We ran r2SCAN on neutral Ga on the Sb site (Ga_Sb) in cubic RhGaSb (space group F-43m) (24-site supercell, all Δμ = 0 relative to the elemental phases) and found that its E_f is 0.16 eV.